DFT results

crystal; space group; case; theory; result
calcium zinc oxide (Ca4ZnO5); I4; -; HISS; wavenumber of the lowest-lying optical phonon at the Brillouin zone centre (negative if imaginary) 103.0 cm⁻¹
Ga2AlSb3; I-4m2; +1.2% uniaxial strain along [100]; DFT-PBEsol; "wavenumber of the lowest-lying optical phonon at the Brillouin zone centre (negative if imaginary) 49.38 cm⁻¹; direction-averaged lattice contribution to the thermal conductivity at 300 K 30.32 W/(m K); κ_lat ⊥ c at 300 K 31.66 W/(m K); orientation-averaged phonon thermal conductivity at 300 K for isotopically pure material 30.95 W/(m K)"